First-principles data

crystal	space group	system	theory	remark	surface energy [J/m²]
Ti2Ag5	I4/mmm	(110) surface, 4.1 Å film	WC	doubtful: it includes the strain energy of another functional's geometry	1.58
FeCo5Ga4(110) slab	P4/mmm, tetragonal	d_slab = 6.0 Å	r2SCAN	doubtful	1.79
AuCuF6(110) slab	P21/c, monoclinic	d_slab = 8.6 Å	OFR2	doubtful: it includes the strain energy of another functional's geometry	0.56
VW2GeSi5(010) slab	Fmm2, orthorhombic	d_slab = 20.4 Å	r²SCAN+rVV10	doubtful: it includes the strain energy of another functional's geometry	2.75
Pb4Cd2S3Se3(010) slab	C2/m, monoclinic	d_slab = 18.5 Å	MS1	doubtful: it includes the strain energy of another functional's geometry	0.34
Cd2ZnSe3	P3m1	(11-20) surface, 6.3 Å film	r2SCAN	-	0.38
YAuAgIn(110) slab	F-43m, cubic	d_slab = 4.9 Å	HSE06	doubtful: it includes the strain energy of another functional's geometry	0.97
ZrInTe(100) slab	I4/mmm, tetragonal	d_slab = 4.0 Å	GAM	doubtful: it includes the strain energy of another functional's geometry	0.65
MnAu2Ag6(001) slab	C2/m, monoclinic	d_slab = 18.1 Å	r2SCAN	-	0.98
BaNi2Ge(10-10) slab	P63/mmc, hexagonal	d_slab = 7.1 Å	PET-OMat-S (machine-learned potential)	-	1.07
HfCrFeAl(110) slab	F-43m, cubic	d_slab = 4.3 Å	PBEsol+SOC	-	2.25
SrBe2N2	I4/mcm	(100) surface, 11.2 Å film	SG4	-	2.27
ZrNbSb(100) slab	Pnma, orthorhombic	d_slab = 14.7 Å	PBEsol	-	2.30
Sr4Te3(11-20) slab	R-3m, rhombohedral	d_slab = 11.5 Å	vdW-DF-cx	doubtful: it includes the strain energy of another functional's geometry	0.67
LaRuPdSi2(100) slab	I-4m2, tetragonal	d_slab = 6.2 Å	vdW-DF2	doubtful: it includes the strain energy of another functional's geometry	1.27
BaCu2P4(010) slab	Fddd, orthorhombic	d_slab = 5.0 Å	HSE06	doubtful: it includes the strain energy of another functional's geometry	0.65
TiWMoAl	F-43m	(110) surface, 6.6 Å film	rev-vdW-DF2	doubtful: it includes the strain energy of another functional's geometry	2.43
Pd4Au	Immm	(001) surface, 13.9 Å film	HSE06	doubtful: it includes the strain energy of another functional's geometry	1.60
RaCa2As2(11-20) slab	P-3m1, trigonal	d_slab = 7.3 Å	r2SCAN	-	0.75
Mn2ZnO6(10-10) slab	P-31m, trigonal	d_slab = 12.4 Å	PBEsol	-	0.33
Co8Cu(001) slab	I4/mmm, tetragonal	d_slab = 3.5 Å	PBEsol	-	2.76
Mn2Co3Al(010) slab	Cmmm, orthorhombic	d_slab = 11.9 Å	LDA	doubtful: it includes the strain energy of another functional's geometry	3.51
Ba2PtPd(010) slab	P21/m, monoclinic	d_slab = 9.2 Å	LAK	doubtful: it includes the strain energy of another functional's geometry	0.50
Co4Cu3(11-20) slab	R-3m, rhombohedral	d_slab = 6.2 Å	r2SCAN	-	2.24
WB2 (tungsten diboride)	R-3m, rhombohedral	(10-11) slab, d_slab = 12.3 Å	PET-OMat-S (machine-learned potential)	-	2.78
Nb2BAs(11-20) slab	P63/mmc, hexagonal	d_slab = 8.4 Å	HSE06	doubtful: it includes the strain energy of another functional's geometry	2.89
Zr3TiMo2N6(100) slab	C2/m, monoclinic	d_slab = 15.5 Å	HSE06	doubtful: it includes the strain energy of another functional's geometry	2.06
AuAg4	R-3m	(10-11) surface, 9.9 Å film	HSE06	doubtful: it includes the strain energy of another functional's geometry	0.91
HgZn3S3Te(11-20) slab	P3m1, trigonal	d_slab = 8.0 Å	PET-OMat-S (machine-learned potential)	-	0.14
Ga2PAs(010) slab	P21/m, monoclinic	d_slab = 17.6 Å	r2SCAN	-	0.85
TiIn(001) slab	Pmma, orthorhombic	d_slab = 10.2 Å	r2SCAN	-	1.20
LiZrRhSn(110) slab	F-43m, cubic	d_slab = 6.8 Å	r2SCAN	-	1.61